Simulation summary

monoclinic UCCl (C2/m); r2SCAN+rVV10; magnetic moment 0.00 μB per atom
Rb7NbAs4 (Pmn21); r2SCAN+rVV10; magnetic moment 0.00 μB per atom
Ba2ZnSn3 (Fmmm); r2SCAN meta-GGA; magnetic moment 0.00 μB per atom
tetragonal Dy2RuCd2 (I4/mmm); r2SCAN meta-GGA (remark: 4f moments left out); magnetic moment 0.00 μB per atom
MnPt6Sb (Fm-3m); r2SCAN meta-GGA; magnetic moment 0.00 μB per atom
cubic CaMg3Zn12S16 (I-43m); r2SCAN meta-GGA; magnetic moment 0.00 μB per atom
trigonal In2Ga4O9 (P-3c1); r2SCAN meta-GGA; magnetic moment 0.00 μB per atom
rhombohedral CdGaAl3Sb4Se (R3m); r2SCAN+rVV10; magnetic moment 0.00 μB per atom
rhombohedral Ni8InSn8O3(BO3)15 (R3); r2SCAN+U (remark: the magnetic order is undecided); magnetic moment 0.00 μB per atom
monoclinic In3AsTe3 (Cm); r2SCAN+rVV10; magnetic moment 0.00 μB per atom
orthorhombic Zn2NBr (Pnma); r2SCAN+rVV10; magnetic moment 0.00 μB per atom
anti-ThCr2Si2-type Gd2BiO2; r2SCAN+rVV10; magnetic moment 0.00 μB per atom
cubic Eu3InO (Pm-3m); r2SCAN meta-GGA (remark: the magnetic order is undecided); magnetic moment 0.00 μB per atom
tetragonal SrBiS2F (P4/nmm); HSE06+D3; magnetic moment 0.00 μB per atom
monoclinic Tl2SnCl4F2 (C2/m); HSE06+D3; magnetic moment 0.00 μB per atom
monoclinic Zn16Hf7NbO32 (C2/m); r2SCAN meta-GGA (remark: the magnetic order is undecided); magnetic moment 0.02 μB per atom
Ag16ScGa15Te8S24 (P1); r2SCANh; magnetic moment 0.00 μB per atom
orthorhombic Ba4CaCuSi8B4O28 (Fmm2); r2SCAN meta-GGA (remark: the magnetic order is undecided); magnetic moment 0.02 μB per atom
orthorhombic SiSe (silicon monoselenide) (Cmc21); rev-vdW-DF2; magnetic moment 0.00 μB per atom
tetragonal Mg2CuAg (P4/mmm); r2SCAN meta-GGA; magnetic moment 0.00 μB per atom
tetragonal Sr2Zn5Ga3 (P-4m2); r2SCAN meta-GGA; magnetic moment 0.00 μB per atom
tetragonal Cu16Cd7ZnSn8S32 (I-42m); r2SCANh; magnetic moment 0.00 μB per atom
CsCl-type IrAl; r2SCAN meta-GGA; magnetic moment 0.00 μB per atom
orthorhombic Nb2WMo (Immm); revTPSS; magnetic moment 0.00 μB per atom